DFT results

formula & symmetry & case & functional & result \\
\hline
tetragonal Ta4V12Cr3MnB16 & I4/m & - & r²SCAN & density 7.96 g/cm³; energy above competing phases 101 meV/atom; cohesive energy 6.29 eV/atom; states at Fermi level 0.39 per eV per atom \\
tetragonal ZrNb3Mn8 & P-4m2 & (110) face & r²SCAN & surface energy 2.31 J/m² \\